First-principles data

formula & space group & case & theory & work function [eV] & experiment \\
\hline
tetragonal Cu₂BeGeSe₄ & I-42m, no. 121 & (110) surface plane, top layer Se, then 2 Cu & r2SCAN & 5.43 & - \\
rhombohedral Y₃Pd₄ & R-3, no. 148 & (10-11) surface plane, top layer Pd, then Y, Y, Pd and Pd & r2SCAN & 3.28 & - \\
cubic Y₄IrIn & F-43m, no. 216 & (111) surface plane, top layer 3 Y, then IrIn₃ & r2SCAN & 2.93 & - \\
trigonal Li₃NdBi₂ & P-3m1, no. 164 & (01-11) surface plane, top layer Li, then Li and Bi & r2SCAN & 2.51 & - \\
tetragonal Mg₂NiIr₅B₂ & P4/mbm, no. 127 & (100) surface plane, top layer B, then Ir & r2SCAN & 5.20 & - \\
α-V₃S & - & (101) surface plane, top layer 2 S, then V & r2SCAN & 4.02 & - \\
SmAu3Al7 & R-3c & (0001) surface, ending in Sm over 3 Al & r2SCAN & 3.45 & - \\
cubic TbCu₄Ag & F-43m, no. 216 & (111) surface plane, top layer Tb, then Cu & r2SCAN & 3.03 & - \\
tetragonal Mg₂B₂₅ & P-4n2, no. 118 & (110) surface plane, top layer MgB₁.₅ (out of MgB₂), then 2 B & r2SCAN & 3.96 & - \\
cubic Laves phase ZrZn₂ & - & (110) surface plane, top layer half a plane of Zn, then ZrZn & r2SCAN & 4.21 & - \\
LaZnIn5 & P4/mmm & (100) surface, ending in 3 In over LaZnIn2 & r2SCAN & 4.17 & - \\
monoclinic NiPtSb₄ & P2/m, no. 10 & (100) surface plane, top layer half a plane of Ni, then Sb & r2SCAN & 4.53 & - \\
D023 Pd₃In & - & (001) surface plane, top layer PdIn, then 2 Pd & r2SCAN & 4.39 & - \\
monoclinic Sc₅SiSe₅ & C2/m, no. 12 & (001) surface plane, top layer ScSe, then ScSe and ScSi & r2SCAN & 2.92 & - \\
tetragonal LaNiPtGa₂ & P4/nmm, no. 129 & (001) surface plane, top layer Ga, then 2 Ni & r2SCAN & 4.58 & - \\
tetragonal Zr₅Si₂Te & I4/mcm, no. 140 & (101) surface plane, top layer Zr, then Te & r2SCAN & 3.15 & - \\
orthorhombic Y₆Mg₅Bi & Immm, no. 71 & (001) surface plane, top layer Y₂MgBi, then Y₂Mg & r2SCAN & 3.64 & - \\
MgCu2-type BaPd₂ & - & (110) surface plane, top layer Pd, then BaPd & r2SCAN & 3.31 & - \\
cubic YV₂Al₂₀ & Fd-3m, no. 227 & (100) surface plane, top layer 4 Al, then Al & r2SCAN & 4.33 & - \\
La2AuP2O & C2/m & (001) surface, ending in O over La & r2SCAN & 2.65 & - \\
cubic Mg₄P₆ON₁₂ & I-43m, no. 217 & (211) surface plane, top layer half a plane of N, then N & r2SCAN & 5.75 & - \\
monoclinic MnTiVSe₂S₂ & Cm, no. 8 & (010) surface plane, top layer MnTiVSe₂S₂, then MnTiVSe₂S₂ & r2SCAN & 5.15 & - \\
rock-salt tin selenide & Fm-3m, no. 225 & (111) surface plane, top layer half a plane of Sn, then Se & r²SCAN+rVV10 & 3.91 & SnSe (Pnma): work function = 3.9 eV \\
NbFeGe & Amm2 & (010) surface, ending in half a plane of Fe over NbFeGe & r2SCAN & 4.40 & - \\
GdRu2Ge2 & I4/mmm & (001) surface, ending in Ge over 2 Ru & r2SCAN & 5.00 & - \\
orthorhombic Y₅Ir₂In₄ & Pbam, no. 55 & (110) surface plane, top layer half a plane of In, then In & r2SCAN & 3.80 & - \\
orthorhombic Bi₃PdO₇ & C222₁, no. 20 & (111) surface plane, top layer O, then O and Pd & r2SCAN & 5.85 & - \\
cubic ThRu₂ & Fd-3m, no. 227 & (100) surface plane, top layer Th, then 2 Ru & r2SCAN & 2.95 & - \\
orthorhombic CuNiS₂ & Cmc2₁, no. 36 & (001) surface plane, top layer half a plane of S, then Ni & r2SCAN & 5.47 & - \\
rhombohedral Ba₄TiRu₃O₁₂ & R-3m, no. 166 & (10-11) surface plane, top layer Ba, then O & r2SCAN & 3.05 & - \\
cubic TmNi₄In & F-43m, no. 216 & (100) surface plane, top layer half a plane of Tm, then 2 Ni & r2SCAN & 3.36 & - \\
cubic Fe₉Co₇ & Pm-3m, no. 221 & (110) surface plane, top layer Fe₄Co₄, then Fe₅Co₃ & r2SCAN & 4.91 & - \\